Simulation summary

MS-PBEl run on Ru-Co-Cu-Al compound RuCoCu2Al5 in Imm2, (010) face, 18.5 Å thick film (remark: doubtful) finished: E_vac − E_F = 4.23 eV
GGA-PBEsol run on SrCuAsF in P4/nmm finished: calculated band-gap energy = 0.00 eV
PBEsol+D3(BJ) run on CsPbBiCl6 in P312, (11-20) surface, 3.7 Å film finished: calculated band-gap energy = 2.99 eV
HSE run on Nb-Fe compound Nb8Fe in Fmmm, (001) face, 20.5 Å thick film (remark: doubtful: it includes the strain energy of another functional's geometry) finished: specific surface energy = 2.42 J m⁻²
rMS-RPBEl run on Sr-Zr-Pt compound SrZrPt2 in P4/mmm, (110) face, 9.6 Å thick film finished: average DOS within approximately ±0.2 eV of the Fermi level = 0.613 states/eV per atom
GGA-PBEsol run on K2TiSnO6 in P4mm, Mn substituting for Ti, 1 in 4 (remark: doubtful: the cell isn't fully relaxed) finished: average DOS within approximately ±0.4 eV of the Fermi level = 0.614 states/eV per atom, spin polarization near E_F = -21.80 %, total spin moment m_s of the cell = 1.39 μ_B, maximum local spin moment = 0.195 μ_B
GGA-PBEsol run on Co-Cu compound Co3Cu4 in R3 finished: total magnetic moment per atom = 0.65 μ_B/atom
HSE run on stillwellite-type PbBPO5, neutral O self-interstitial, supercell size: 24 atoms finished: calculated largest gap near E_F = 5.589 eV, calculated energy of the lowest unoccupied state relative to the highest occupied state = 5.589 eV